WGeSi (space group I4mm) was studied in PET-OMat-S (machine-learned potential), where its lowest Γ-point phonon frequency excluding acoustic modes (imaginary reported as negative) equals 174.1 cm-1.

Sr2LaRuO6 (space group R-3) was studied in optB88-vdW, where its magnetic moment equals 0.30 μB/atom.

A neutral Cu interstitial in Zr5CuSn3 (space group P63/mcm) (36-atom cell) was studied in DFT (r2SCAN), where its near-Fermi-level density of states (DOS, window half-width ≈ 0.4 eV) equals 0.651 states/eV per atom.

Within DFT (LDA), the B27 titanium monosilicide (100) surface (13.1 Å thick film) is found to have an E_vac − EF of 3.24 eV.

the CrB-type nickel monoboride (001) surface (8.9 Å thick film) was studied in DFT (r2SCAN), where its E_vac − EF equals 5.25 eV.

A neutral V_Te center (next to 1 Hg and 3 Mg) in ordered Mg0.5Hg0.5Te (space group No. 160) (supercell size: 28 atoms) was studied in HSE06@PBE, where its calculated largest gap near EF equals 1.364 eV and its calculated energy separation between the highest filled and lowest empty states equals 1.364 eV.

Within PET-OMAD-S (machine-learned potential), a neutral V_Si center (next to 3 Mo, 5 Si and 2 W) in MoSi6W2 (space group No. 69) (27-atom cell, μi = μi(pure element)) is found to have a formation enthalpy of 2.29 eV.

AlIrMnTa (space group No. 216) was studied in DFT (LDA) (remark: without LO-TO splitting), where its highest phonon wavenumber at q = 0 (without LO–TO splitting) equals 319 cm-1.

Within DFT (LDA), ordered Al0.125Ga0.875N (space group No. 156) (remark: doubtful: it includes the strain energy of another functional's geometry) is found to have an enthalpy of mixing ΔH_mix from the P63mc end members GaN and AlN of 2.001 meV/atom.

Within DFT (LDA), a sheet of BiScSb2Se2Te4 is found to have a calculated bandgap of 0.79 eV.

Within MACE-MPA-0+D3(BJ) (machine-learned potential), ordered Mg0.75Cd0.25O (space group No. 215) is found to have an arithmetic mean of the Voigt and Reuss shear moduli of 36.85 GPa, an isotropic Young's modulus in the Voigt–Reuss–Hill (VRH) scheme of 99.14 GPa, a highest phonon frequency at q = 0 for the cell used in the calculation of 519.5 cm-1, an enthalpy of mixing ΔH_mix from the F-43m end members CdO and MgO of 11.75 meV/atom, a Poisson's ratio (Hill) of 0.345 and an aggregate compressional wave velocity VP of 6.241 km s⁻¹.

Within DFT (PBEsol), the (11-20) surface of WMoN2 (space group P3m1) (8.7 Å film) is found to have a mean nearest-neighbour (NN) spacing of 1.979 angstrom, a film thickness t from the outermost nuclear positions of 7.578 angstrom and a shortest interatomic contact of 1.921 angstrom.

A 2D sheet of HfSSe (space group No. 11) (3 monolayers) was studied in r2SCAN+D3(BJ), where its CBM depth below vacuum equals 5.04 eV.

A 2D sheet of sudovikovite (platinum(IV) selenide) (2 monolayers) was studied in r2SCAN+D3(BJ), where its mean nearest-neighbour (NN) spacing equals 2.508 angstrom, its vertical height h between the lowest and highest atoms equals 8.024 angstrom and its average interlayer spacing equals 5.389 angstrom.

Within DFT (PBEsol), Ce substituting for In in corundum-type In2O3 (space group R-3c) (1 in 12) (remark: doubtful) is found to have a substitution energy E_sub of -4.11 eV.

Within DFT (LDA), FeB-type hafnium monosilicide is found to have a near-Fermi-level density of states (DOS, window half-width ≈ 0.2 eV) of 0.217 states/eV per atom.

Within DFT (PBEsol), the CdPb (11-20) surface (space group No. 166) (6.8 Å thick film) is found to have a γ_surf of 0.38 J m-2.

MoN3W2 (space group No. 8) was studied in PET-MAD-S 1.6 (machine-learned potential), where its ΔEf equals -0.28 eV per atom.

the AsNbP (100) surface (space group No. 12) (16.1 Å thick film) was studied in PW91, where its calculated bandgap equals 0.00 eV.

An Ag_Cd center in ordered Mg0.25Cd0.25Zn0.5O (space group No. 38) (site fraction 1/4) was studied in DFT (PBEsol), where its substitution energy E_sub equals 2.52 eV.

Within mBJ, O substituting for N in Mg2SnSiN4 (space group I-4) (1 in 16) is found to have a calculated largest gap near EF of 2.662 eV and a calculated energy separation between the highest filled and lowest empty states of 0.000 eV.

the ordered PbS0.5Se0.5 (100) surface (space group No. 129) (8.6 Å thick film) was studied in DFT (PBEsol), where its CBM depth below vacuum equals 3.56 eV.

The (11-20) surface of Cd2AsBr (space group P3m1) (6.7 Å film) was studied in DFT (PBEsol), where its γ_surf equals 0.21 J m-2.

Within hybrid DFT (HSE06), a 2D sheet of GaS4Sb3Te2 is found to have a calculated bandgap of 1.10 eV.